Computed values

When the reaction Sn(OiPr)4* + 4 H* (on O) → Sn vacancy holding 4 H + Sn(OiPr)4(g) at a top Sn atom (originally bonded to 5 O) on bare (110) surface of rutile SnO$_2$ (1.29 nm² surface cell) is calculated with ωB97M-V//r2SCAN+rVV10 (remark: not checked against measurements; a state may be metastable; sensitive to the slab's thickness), the desorption energy of the etch product is 3.86 eV.

When the reaction Hf(acac)* + 3 F* → Hf vacancy + HfF3(acac)(g) at a top Hf atom (originally bonded to 6 F; already out on the surface, 6.3 Å from its lattice site) on fluorinated m-HfO$_2$(-111) with 18.3 F/nm² (on a reconstructed surface, cell area 1.31 nm²) is calculated with HSE06-D3(BJ)//r2SCAN+rVV10 (remark: not checked against measurements; the surface has many rebuilt forms, and lower ones may exist; the surface is metastable, as it has a lower form), the desorption energy of the etch product is 3.24 eV.

When the reaction Hf(tfac)2* + 2 F* → Hf vacancy + HfF2(tfac)2(g) (tfac = trifluoroacetylacetonate) at a top Hf atom (originally bonded to 6 F) on (100)-oriented HfF$_4$ surface (1.52 nm² surface cell) is calculated with HSE06-D3(BJ)//r2SCAN+rVV10 (remark: not checked against measurements; a state may be metastable), the desorption energy of the etch product is 3.73 eV.

We ran r2SCAN+rVV10 on the reaction Hf(OiPr)2* + 2 Cl* → Hf vacancy + HfCl2(OiPr)2(g) at a top Hf atom (originally bonded to 4 O and 3 Cl) on chlorine-terminated m-HfO$_2$(-111) with a Cl surface density of 9.2 nm⁻² (1.31 nm² surface cell) (remark: not checked against measurements; includes the strain of a crowded layer; may include a rearrangement of the surface) and found that its desorption energy of the etch product is 2.14 eV.

When the reaction SrI2* → Sr vacancy + SrI2(g) at a top Sr atom (originally bonded to 7 F) on SrF2(111) (1.29 nm² cell) is calculated with r2SCAN+rVV10 (remark: not checked against measurements; a state may be metastable), the desorption energy of the etch product is 6.30 eV.

When the reaction Sn(tfac)* + 3 F* → Sn vacancy + SnF3(tfac)(g) (tfac = trifluoroacetylacetonate) at a top Sn atom (originally bonded to 6 F) on (001)-oriented SnF$_4$ surface (1.65 nm² surface cell) is calculated with RPBE//r2SCAN+rVV10 (remark: not checked against measurements), the desorption energy of the etch product is 0.94 eV.

When the reaction Al(dmae)3* → Al vacancy + Al(dmae)3(g) (dmae = 2-dimethylaminoethoxide) at a top Al atom (originally bonded to 5 F) on five-coordinate site of α-AlF$_3$(01-12) (1.92 nm² surface cell) is calculated with HSE06-D3(BJ)//r2SCAN+rVV10 (remark: not checked against measurements; a state may be metastable; crowded by its periodic images), the desorption energy of the etch product is 5.93 eV.

We ran r2SCAN+rVV10 on the reaction Co(CO)2* + 2 Cl* → CoCl2(CO)2(g) at the added Co atom (originally bonded to 4 Cl) on CoCl$_2$(10-14) with an extra CoCl$_2$ formula unit (1.49 nm² surface cell) (remark: not checked against measurements; another spin state is close in energy) and found that its desorption energy of the etch product is 1.73 eV.

When the reaction Ni(HCOO)2* → Ni vacancy + Ni(HCOO)2(g) at a top Ni atom (originally bonded to 5 F) on (110)-oriented NiF$_2$ surface (1.20 nm² surface cell) is calculated with rev-vdW-DF2//r2SCAN+rVV10 (remark: not checked against measurements; another spin state is close in energy), the desorption energy of the etch product is 4.68 eV.

When the reaction Mn(HCOO)* + Cl* → Mn vacancy + MnCl(HCOO)(g) at a top Mn atom (originally bonded to 5 Cl) on (10-14)-oriented MnCl$_2$ surface (1.58 nm² surface cell) is calculated with RPBE//r2SCAN+rVV10 (remark: not checked against measurements), the desorption energy of the etch product is 0.96 eV.

When the reaction Pb(PMe3)2* + 2 F* → Pb vacancy + PbF2(PMe3)2(g) at a top Pb atom (originally bonded to 7 F) on β-PbF$_2$ (111) surface (1.35 nm² surface cell) is calculated with HSE06-D3(BJ)//r2SCAN+rVV10 (remark: not checked against measurements; a state may be metastable; crowded by its periodic images; the vacancy's form may be peculiar to r2SCAN+rVV10), the desorption energy of the etch product is 1.88 eV.

We ran RPBE//r2SCAN+rVV10 on the reaction Zr(acac)3* + F* → Zr vacancy + ZrF(acac)3(g) at a top Zr atom (originally bonded to 6 F) on glassy ZrF$_4$ (1.39 nm² surface cell) (remark: not checked against measurements; a state may be metastable; crowded by its periodic images; one site of one small amorphous model) and found that its desorption energy of the etch product is -0.88 eV.

When the reaction Ga(dmae)3* → Ga vacancy + Ga(dmae)3(g) (dmae = 2-dimethylaminoethoxide) at a top Ga atom (originally bonded to 3 F and 2 O) on fluorinated β-Ga2O3(010), with 11.6 F per nm² (1.37 nm² cell) is calculated with HSE06-D3(BJ)//r2SCAN+rVV10 (remark: not checked against measurements; a state may be metastable; crowded by its periodic images; the surface is metastable, as it has a lower form), the desorption energy of the etch product is 6.14 eV.

When the reaction BaI2* → Ba vacancy + BaI2(g) at a top Ba atom (originally bonded to 7 F) on (111)-oriented BaF$_2$ surface (1.48 nm² surface cell) is calculated with rev-vdW-DF2//r2SCAN+rVV10 (remark: not checked against measurements; a state may be metastable), the desorption energy of the etch product is 5.38 eV.

When the reaction MgCl2(PEt3)2* + 2 H* (on O) → Mg vacancy holding 2 H + MgCl2(PEt3)2(g) at a top Mg atom (originally bonded to 5 O) on bare MgO(100) (1.41 nm² cell) is calculated with rev-vdW-DF2//r2SCAN+rVV10 (remark: not checked against measurements; a state may be metastable; crowded by its periodic images), the desorption energy of the etch product is 2.26 eV.

When the reaction Fe(NH3)* + 2 Cl* → Fe vacancy + FeCl2(NH3)(g) at a top Fe atom (originally bonded to 5 Cl) on (10-14)-oriented FeCl$_2$ surface (1.50 nm² surface cell) is calculated with rev-vdW-DF2//r2SCAN+rVV10 (remark: not checked against measurements; includes a rearrangement of the surface; its electronic state is in doubt; the vacancy's form may be peculiar to r2SCAN+rVV10), the desorption energy of the etch product is 1.29 eV.

We ran RPBE//r2SCAN+rVV10 on the reaction W(CO)3* → W(CO)3(g) at the added W atom (originally bonded to 4 W) on W(110) with a single adatom (1.77 nm² surface cell) (remark: not checked against measurements; a state may be metastable) and found that its desorption energy of the etch product is 5.01 eV.

When the reaction CuI* → Cu vacancy + CuI(g) at a top Cu atom (originally bonded to 3 Cl) on (110)-oriented CuCl surface (1.60 nm² surface cell) is calculated with HSE06-D3(BJ)//r2SCAN+rVV10 (remark: not checked against measurements; the whole slab distorted, so it may not be the real surface), the desorption energy of the etch product is 3.14 eV.

When the reaction La(OiPr)3* → La vacancy + La(OiPr)3(g) at a top La atom (originally bonded to 9 F) on (0001)-oriented LaF$_3$ surface (1.33 nm² surface cell) is calculated with RPBE//r2SCAN+rVV10 (remark: not checked against measurements), the desorption energy of the etch product is 1.83 eV.

When the reaction LaCl3(CO)2* + 3 H* (on O) → La vacancy holding 3 H + LaCl3(CO)2(g) at a top La atom (originally bonded to 6 O) on unfunctionalized hexagonal La$_2$O$_3$(0001) (1.20 nm² surface cell) is calculated with HSE06-D3(BJ)//r2SCAN+rVV10 (remark: not checked against measurements; a state may be metastable; the last uptake includes an O atom's return to its site), the desorption energy of the etch product is 4.93 eV.

When the reaction Ga(HCOO)2* + F* → Ga vacancy + GaF(HCOO)2(g) at a top Ga atom (originally bonded to 6 F) on GaF3(01-12) at its sixfold site (2.01 nm² cell) is calculated with rev-vdW-DF2//r2SCAN+rVV10 (remark: not checked against measurements; a state may be metastable), the desorption energy of the etch product is 4.43 eV.